Relaxed structures from a DFT study of one impact of a neutral 15 eV Ar atom on Si0.5Ge0.5(100)-(2×1), with one Cl on each dimer atom; incident along the normal, aimed at a point 0.1 Å from the highest Si atom, on a line that passes 0.64 Å from Cl 1.9 Å above the top and 0.10 Å from Si at the top

They can include metastable forms, forms that only their symmetry keeps from distorting, and reference structures, such as a clean host or a free molecule. Many lattices were held, and may come from another functional. Learned potentials proposed many of the starting structures, and made any amorphous part.

A slab after an impact (16 Cl, 56 Ge, 32 H and 56 Si atoms), relaxed in r2SCAN with the first 64 atoms held:
160
Lattice="11.0667 11.0667 0 -11.0667 11.0667 0 0 0 25.2" pbc="T T F"
H -0.812 1.961 2.027
H 0.814 3.579 2.035
H -3.577 4.716 2.039
H 1.926 4.693 2.019
H -1.945 6.337 2.039
H 3.593 6.367 2
H -6.345 7.495 2.027
H -0.819 7.492 2.04
H 4.722 7.495 2.027
H -4.719 9.117 2.04
H 0.82 9.111 2.042
H 6.348 9.117 2.04
H -9.136 10.231 2.012
H -3.603 10.232 2.009
H 1.931 10.231 2.012
H 7.464 10.232 2.009
H -7.471 11.91 2.008
H -1.937 11.904 2.006
H 3.596 11.91 2.008
H 9.13 11.904 2.006
H -6.362 12.985 2.013
H -0.812 13.028 2.027
H 4.704 12.985 2.013
H 0.814 14.645 2.035
H -4.697 14.669 2.013
H 6.37 14.669 2.013
H -3.577 15.783 2.039
H 1.926 15.76 2.019
H -1.945 17.403 2.039
H 3.593 17.434 2
H -0.819 18.559 2.04
H 0.82 20.177 2.042
Si 0 2.767 2.954
Si -2.767 5.533 2.954
Ge 2.767 5.533 2.954
Si -5.533 8.3 2.954
Si 0 8.3 2.954
Si 5.533 8.3 2.954
Ge -8.3 11.067 2.954
Ge -2.767 11.067 2.954
Ge 2.767 11.067 2.954
Ge 8.3 11.067 2.954
Ge -5.533 13.833 2.954
Si 0 13.833 2.954
Ge 5.533 13.833 2.954
Si -2.767 16.6 2.954
Ge 2.767 16.6 2.954
Si 0 19.367 2.954
Si 1.383 1.383 4.337
Ge -1.383 4.15 4.337
Si 4.15 4.15 4.337
Si -4.15 6.917 4.337
Si 1.383 6.917 4.337
Si 6.917 6.917 4.337
Ge -6.917 9.683 4.337
Ge -1.383 9.683 4.337
Ge 4.15 9.683 4.337
Ge 9.683 9.683 4.337
Ge -4.15 12.45 4.337
Si 1.383 12.45 4.337
Ge 6.917 12.45 4.337
Ge -1.383 15.217 4.337
Si 4.15 15.217 4.337
Si 1.383 17.983 4.337
Ge 0.001 0.048 5.744
Si 2.732 2.8 5.654
Si 0.059 5.506 5.678
Si -2.808 8.301 5.671
Ge 2.737 8.312 5.746
Si 8.269 8.295 5.677
Si -5.521 11.052 5.696
Si 5.537 11.059 5.713
Si 2.722 13.876 5.675
Ge -5.536 16.594 5.687
Si 0.059 16.574 5.7
Ge 5.532 16.592 5.742
Ge 2.759 19.348 5.731
Ge 0.01 11.109 5.763
Ge -2.755 13.811 5.752
Ge 8.306 13.824 5.793
Ge -1.392 6.889 6.945
Si -9.654 9.721 7.03
Ge -6.946 12.452 6.974
Ge 4.121 12.474 7.009
Si -4.15 15.218 7.022
Ge -1.385 17.965 6.982
Si 1.373 4.117 7.096
Ge -4.171 9.665 7.136
Ge 6.904 9.666 7.133
Si 1.418 9.754 7.126
Si 1.382 15.199 7.148
Si 6.894 15.199 7.127
Si -1.352 1.408 7.189
Ge 4.148 6.905 7.158
Si -1.393 12.458 7.171
Ge 4.138 17.978 7.229
Si -2.759 5.532 8.34
Ge -0.003 8.302 8.342
Si -2.781 16.565 8.311
Si -8.287 11.056 8.352
Ge -5.527 13.841 8.351
Ge 0.049 19.379 8.35
Si 0.051 2.755 8.531
Si 2.82 11.136 8.48
Si -0.043 13.834 8.501
Ge 5.472 13.819 8.505
Ge 2.74 5.474 8.561
Si -5.537 8.317 8.607
Si 5.527 8.269 8.554
Ge -2.746 11.056 8.594
Ge 8.34 11.07 8.574
Ge 2.734 16.564 8.669
Ge -1.383 4.213 9.828
Si -4.029 6.903 9.771
Si -1.327 9.579 9.848
Si 4.131 9.694 9.828
Si -6.977 9.76 9.834
Si 1.216 12.304 9.811
Si -9.624 12.362 9.788
Ge -1.398 15.347 9.845
Si -4.123 17.87 9.756
Si -1.273 20.725 9.836
Ge 1.301 6.932 9.883
Ge -4.239 12.478 9.914
Ge -6.842 15.164 9.926
Ge 6.867 12.447 9.962
Ge 1.221 17.989 9.992
Ge 4.193 15.196 10.091
Ge -2.03 18.618 10.601
Si -4.926 5.158 10.971
Si -10.584 10.617 11.027
Ge -3.275 3.332 11.095
Si -0.499 6.01 11.12
Ge -2.225 7.755 11.065
Ge 2.259 8.821 11.07
Ge -8.839 8.877 11.082
Si 0.423 10.475 11.055
Si -6.049 11.502 11.099
Ge -7.794 13.242 11.081
Ge -3.276 14.385 11.082
Si -5.004 16.144 11.083
Si 5.566 10.892 11.23
Si -0.493 17.009 11.366
Cl 1.575 13.526 11.517
Cl 6.864 9.612 12.212
Ge 3.692 14.723 12.597
Cl 4.412 11.667 12.741
Cl -0.095 0.094 12.923
Cl -5.29 5.701 12.963
Cl 5.646 5.691 12.999
Cl -5.51 11.024 13.016
Cl -0.065 10.953 12.987
Cl 2.317 16.422 12.959
Cl -0.03 5.519 13.051
Cl -2.778 8.304 13.09
Cl 2.782 8.327 13.116
Cl -8.358 13.747 13.114
Cl -2.737 13.967 13.145
Cl -2.85 2.894 13.18
Cl -8.328 8.708 13.186
